1. KBiIn2I5Cl (space group P1): r2SCAN+SOC (remark: doubtful: it includes the strain energy of another functional's geometry) ΔH$_{f}$ -0.90 eV atom⁻¹
2. K5H4Cl (space group Immm): GGA-PBEsol ΔH$_{f}$ -0.56 eV atom⁻¹
3. tetragonal Cd$_{4}$HgS$_{5}$ (space group I$\bar{4}$m2, tetragonal): HSE ΔH$_{f}$ -0.68 eV atom⁻¹
4. tetragonal Ba$_{2}$CuAgN (space group P4/mmm, tetragonal): WC ΔH$_{f}$ -0.38 eV atom⁻¹
5. hexagonal YAu$_{2}$Zn$_{3}$ (space group P6/mmm, hexagonal): BLYP ΔH$_{f}$ -0.55 eV atom⁻¹
6. trigonal GaGeSb (space group P$\bar{3}$m1, trigonal): optPBE-vdW ΔH$_{f}$ -0.04 eV atom⁻¹
7. orthorhombic CoAg$_{5}$ (space group Cmmm, orthorhombic): r²SCAN (remark: not the ground state) ΔH$_{f}$ 0.18 eV atom⁻¹
8. tetragonal Rb$_{2}$ZnH$_{4}$ (space group I4/mmm, tetragonal): rSCAN (remark: doubtful: it includes the strain energy of another functional's geometry) ΔH$_{f}$ -0.16 eV atom⁻¹
9. monoclinic Li$_{2}$MgSnSe$_{4}$ (space group P2/m, monoclinic): PET-OMat-S (machine-learned potential) ΔH$_{f}$ -0.90 eV atom⁻¹
10. rhombohedral Ti$_{2}$ZnGa$_{3}$ (space group R$\bar{3}$m, rhombohedral): GGA-PBEsol ΔH$_{f}$ -0.36 eV atom⁻¹
11. tetragonal HfIrGa$_{5}$ (space group P4/mmm, tetragonal): BEEF-vdW ΔH$_{f}$ -0.36 eV atom⁻¹
12. tetragonal MoAl$_{3}$Cu$_{2}$ (space group P4/mmm, tetragonal): LAK (remark: doubtful: it includes the strain energy of another functional's geometry) ΔH$_{f}$ -0.12 eV atom⁻¹
13. trigonal HgMn$_{3}$Se$_{3}$Te (space group P3m1, trigonal): AM05 (remark: not the ground state; doubtful: it includes the strain energy of another functional's geometry) ΔH$_{f}$ -0.14 eV atom⁻¹
14. LaTaO4 (space group C2/m): HSE (remark: doubtful: it includes the strain energy of another functional's geometry) ΔH$_{f}$ -3.31 eV atom⁻¹
15. Sn2CGe (space group P3m1): HSE ΔH$_{f}$ 0.70 eV atom⁻¹
16. orthorhombic In$_{3}$AlP$_{2}$N$_{2}$ (space group Cmm2, orthorhombic): HSE (remark: doubtful: it includes the strain energy of another functional's geometry) ΔH$_{f}$ -0.18 eV atom⁻¹
17. cubic CuPtSb (space group F$\bar{4}$3m, cubic): HSE ΔH$_{f}$ -0.34 eV atom⁻¹
18. monoclinic HgN$_{2}$ (space group C2/m, monoclinic): GGA-PBEsol ΔH$_{f}$ 0.11 eV atom⁻¹
19. monoclinic Mg$_{4}$ZnHgO$_{6}$ (space group C2/m, monoclinic): MACE-MPA-0 (machine-learned potential) ΔH$_{f}$ -2.10 eV atom⁻¹
20. tetragonal SnGe$_{2}$SiSe$_{8}$ (space group P$\bar{4}$, tetragonal): LDA (remark: doubtful: it includes the strain energy of another functional's geometry) ΔH$_{f}$ -0.25 eV atom⁻¹
21. PbSbO2Br (space group Cmcm): rSCAN (remark: doubtful: it includes the strain energy of another functional's geometry) ΔH$_{f}$ -1.44 eV atom⁻¹
22. tetragonal Mg$_{4}$LaAl$_{3}$ (space group P4/mmm, tetragonal): HSE ΔH$_{f}$ -0.16 eV atom⁻¹
23. hexagonal Rb$_{3}$P (space group P6/mmm, hexagonal): HSE (remark: doubtful: it includes the strain energy of another functional's geometry) ΔH$_{f}$ -0.11 eV atom⁻¹
24. hexagonal LaZnGe (space group P6/mmm, hexagonal): MACE-MPA-0 (machine-learned potential) ΔH$_{f}$ -0.54 eV atom⁻¹